First-principles data

Q: What does r²SCAN-D4//ωB97X-D3(BJ) give for the gas-phase dissociation C6F12O → i-C3F7 + CF3CF2CO (parent molecule: perfluoro(2-methyl-3-pentanone)) (remark: not checked against measurements)?
A: The BDE at 0 K is 2.97 eV.

Task: estimate the optB88-vdW//rev-vdW-DF2 result for the reaction Mo(N(CH3)2)4(g) + 7/4 CH3OH(g) → Mo(s) + HN(CH3)2(g) + 7/4 CO(g) + 3/2 N2(g) + 6 CH4(g) (remark: this method missed its lab check, putting depositions too far uphill).
Answer: electronic energy change of the reaction, ΔE -2.04 eV, free energy of reaction, ΔGr, at 200 °C and a partial pressure of 1 bar for each gas -7.63 eV, free energy of reaction, ΔGr, at 300 °C and a partial pressure of 1 bar for each gas -8.66 eV and free energy of reaction, ΔGr, at 400 °C and a partial pressure of 1 bar for each gas -9.68 eV

Task: estimate the HSE06 result for a Si dangling bond (backed by three O) with added Cl near the interface of SiO2 on Si0.75Ge0.25(110) strained to Si (4.3 angstroms inside the SiO2 (amorphous) from interface 2) (remark: one site in one model; the site was built around H, so may be tight; a lower structure may be missing; not checked against measurements).
Answer: passivation reaction energy relative to Cl2 molecules, with the Fermi level at Si0.75Ge0.25 midgap (negative if exothermic) -3.24 eV and passivation reaction energy (negative if exothermic) from HCl, releasing 1/2 H2 (Fermi level at mid-gap of Si0.75Ge0.25) -2.26 eV

Task: estimate the r²SCAN+rVV10 result for an unsupported 5-cation-layer HfO2 (101) slab cleaved from the tetragonal P42/nmc phase (surface cell repeated 1 by 2, nothing adsorbed, indexed using cell edges of 3.6, 3.6 and 5.2 Å) (remark: not checked against measurements; it may have no barrier to the lower form; only metastable).
Answer: average cation Bader charge in cation layer 1 from the surface (averaged over both surfaces) 2.65 e, average cation Bader charge in cation layer 2 from the surface (averaged over both surfaces) 2.68 e and average cation Bader charge in cation layer 3 from the surface (averaged over both surfaces) 2.68 e

Q: What does rev-vdW-DF2 give for gaseous Mg2(thd)2(dmamp)2 (from the crystal with space group P-1, 1 formula unit per primitive cell)?
A: The μ is 0.00 D, the Mg-O bond length (avg.) is 1.992 Å, the Mg-N bond length (avg.) is 2.249 Å and the mean bridged Mg-Mg distance is 3.036 Å.

Q: What does RPBE//rev-vdW-DF2 give for Hdmpd adsorbed on Ru(10-15) (Hdmpd: 2,4-dimethyl-1,3-pentadiene) (remark: the same calculation in rev-vdW-DF2 missed its lab check on binding energies)?
A: The adsorption Gibbs free energy ΔG_ads(T, p) at T = 200 °C and p = 10 Pa, harmonic approximation is -0.14 eV, the adsorption Gibbs free energy ΔG_ads(T, p) at T = 300 °C and p = 10 Pa, harmonic approximation is 0.16 eV and the adsorption Gibbs free energy ΔG_ads(T, p) at T = 400 °C and p = 10 Pa, harmonic approximation is 0.46 eV.

Q: What does rev-vdW-DF2 give for an ordered monolayer of the thiol C8H18S (R-SH → RS* + ½ H2, R = octyl) on pristine (0001) facet of Co (4.76 × 10¹⁴ molecules/cm², 1 per cell) (remark: not checked against measurements)?
A: The per-molecule reaction energy ΔEr (from the uncoated surface and gaseous reactant, ΔEr < 0 favorable) is -2.31 eV, the energy change per unit area on reaction of the gas with the uncoated surface (negative if energy is released) is -11.0 eV/nm² and the WF of the uncoated surface is 5.22 eV.

Q: What does optB88-vdW on rev-vdW-DF2 geometries give for an ordered monolayer of the thiol C6H6S (R-SH → RS* + ½ H2, R = phenyl) on pristine (110) facet of Ta (4.35 × 10¹⁴ molecules/cm², 2 per cell) (remark: not checked against measurements)?
A: The per-molecule reaction energy ΔEr (from the uncoated surface and gaseous reactant, ΔEr < 0 favorable) is -3.11 eV.

Task: estimate the ωB97M-V//ωB97X-D3(BJ) result for dissociative electron attachment to gas-phase Te(CF3)2 forming CF3⁻ and Te(CF3) (remark: not checked against measurements).
Answer: thermochemical threshold Eth(0 K) 0.35 eV

Q: What does rev-vdW-DF2 give for a single Al adatom on 4H-SiC(0001), with one H on each top Si atom (unreacted with the surface) (remark: the same calculation in r2SCAN+rVV10 missed its lab check)?
A: The binding energy relative to the free atom (positive = bound) is 0.40 eV.

Q: What does r²SCAN with HSE06 band edges give for a Sr substitutional on Ge (Sr_Ge) in zinc-blende GeSi (F-43m, No. 216) (remark: a charge may not be stable; not converged with the cell's size)?
A: The (−/2−) level relative to the valence band maximum is 0.90 eV and the (−/2−) level's depth below the conduction band minimum is 0.19 eV.

Task: estimate the PBE0-D3(BJ) on r²SCAN+rVV10 geometries result for the reaction Mg-O + H2O → Mg-OH + H-O of one molecule with one Mg-O bond in a-MgSiO3 (one 1.91 Å bond, chosen for its low-lying saddle point, between the attacked Mg (bonded to 5 O) and the leaving O (bonded to 1 Si and 2 Mg, at 88° and 170° to the bond)) (remark: barely checked against measurements; a learned potential made the glass; other bonds change too; probably about 0.2 eV too low, to judge by coupled cluster on molecules; the search is unsure in glasses with a metal; the attacked bond doesn't fully break).
Answer: reaction barrier measured from the free molecule and the empty glass -0.75 eV